crystal & symmetry & functional & result & experiment \\
\hline
In2ICl & I-4m2 & r²SCAN+rVV10 & density 5.02 g/cm³; decomposition energy (negative if stable) 22 meV atom⁻¹; cohesive energy per atom 2.74 eV/atom & - \\
titanium borate (TiBO3) & C2/c & r²SCAN+U & density 3.73 g/cm³ & - \\
copper(II) selenide (CuSe) & F-43m & r²SCAN & density 5.88 g/cm³; decomposition energy (negative if stable) 15 meV atom⁻¹; cohesive energy per atom 3.40 eV/atom; Fermi-level density of states 0.81 per eV per atom & CuSe (P63/mmc): cohesive energy 603 kJ/mol (heats of formation); CuSe (klockmannite, P63/mmc): density 6.122 g/cm³ (298 K, X-ray density) \\
RhAlSr2O6 & P63mc & r²SCAN & density 5.52 g/cm³; decomposition energy (negative if stable) 36 meV atom⁻¹; cohesive energy per atom 5.36 eV/atom; Fermi-level density of states 0.26 per eV per atom & - \\
Cu2La3O4Se2 & I4/mmm & r²SCAN & density 6.30 g/cm³; decomposition energy (negative if stable) 26 meV atom⁻¹; cohesive energy per atom 5.77 eV/atom; Fermi-level density of states 0.36 per eV per atom & - \\
RhMgSm4 & F-43m & r²SCAN & density 7.13 g/cm³; Fermi-level density of states 0.70 per eV per atom & - \\
MoTi2C2N & P-3m1 & r²SCAN & density 6.38 g/cm³; decomposition energy (negative if stable) 80 meV atom⁻¹; cohesive energy per atom 6.83 eV/atom; Fermi-level density of states 0.41 per eV per atom & - \\
TiSc5B8O2 & P2/m & r²SCAN & density 4.08 g/cm³; decomposition energy (negative if stable) 13 meV atom⁻¹; cohesive energy per atom 6.54 eV/atom; Fermi-level density of states 0.21 per eV per atom & - \\
CdGe8Se2 & P-3m1 & r²SCAN+rVV10 & density 5.47 g/cm³; decomposition energy (negative if stable) 20 meV atom⁻¹; cohesive energy per atom 3.72 eV/atom & - \\
Hf6Tl2O & Fm-3m & r²SCAN & density 14.11 g/cm³; cohesive energy per atom 5.59 eV/atom & - \\
Pt2B & Pnnm & r²SCAN & density 16.95 g/cm³; decomposition energy (negative if stable) -42 meV atom⁻¹; cohesive energy per atom 6.14 eV/atom; Fermi-level density of states 0.20 per eV per atom & - \\
RbTeO3 & C2/c & r²SCAN & density 5.71 g/cm³; decomposition energy (negative if stable) 99 meV atom⁻¹; cohesive energy per atom 3.62 eV/atom & - \\